uncovered TiN(100) substrate, one impact of a neutral 5 eV O atom, at normal incidence, lateral offsets 1.08 Å from N at the top and 1.12 Å from Ti 0.2 Å down from the top, surface at 0 K / r²SCAN molecular dynamics (remark: the total energy wasn't well conserved; one trajectory, not a mean) / kinetic energy of the remaining atoms at the end of the simulation (323 fs): 3.48 eV / change in potential energy ΔU at the end of the trajectory, t = 323 fs: -2.29 eV / energy lost to the surrounding solid (modeled as damping) by the end of the simulation at 323 fs: 3.48 eV
m-HfO2(-111) fluorinated to 18.3 F atoms/nm², one impact of a neutral 25 eV F atom, θ = 0°, impact point 0.1 Å from the uppermost Hf atom, impact parameter 0.54 Å to an F at +1.8 Å and 0.10 Å to an Hf at 0 Å relative to the top, Ts = 0 K / r²SCAN molecular dynamics (remark: one trajectory, not a mean) / kinetic energy of the remaining atoms at the end of the simulation (226 fs): 6.57 eV / change in potential energy ΔU at the end of the trajectory, t = 226 fs: 9.63 eV / energy lost to the surrounding solid (modeled as damping) by the end of the simulation at 226 fs: 3.27 eV
monolayer of WSe2, one impact of a neutral 35 eV Ar atom, incident along the normal, aimed at a point 0.1 Å from the middle of the widest gap between the top atoms, on a line that passes 1.81 Å from Se at the top and 1.94 Å from Se at the top, slab at 0 K / r²SCAN molecular dynamics (remark: one trajectory, not a mean) / kinetic energy of the remaining atoms at the end of the simulation (384 fs): 9.56 eV / change in potential energy ΔU at the end of the trajectory, t = 384 fs: 13.01 eV / energy lost to the surrounding solid (modeled as damping) by the end of the simulation at 384 fs: 2.07 eV
Mo(110)-(2×1)-O, 0.5 ML O in threefold hollow sites, one impact of a neutral 25 eV Ar atom, at normal incidence, aiming point 0.1 Å from the highest-lying atom (O), impact line 0.10 Å from O 1.1 Å higher than the top and 1.65 Å from Mo at the top, slab temperature 0 K / r²SCAN molecular dynamics (remark: one trajectory, not a mean) / kinetic energy of the remaining atoms at the end of the simulation (380 fs): 5.30 eV / change in potential energy ΔU at the end of the trajectory, t = 380 fs: 11.47 eV / energy lost to the surrounding solid (modeled as damping) by the end of the simulation at 380 fs: 6.99 eV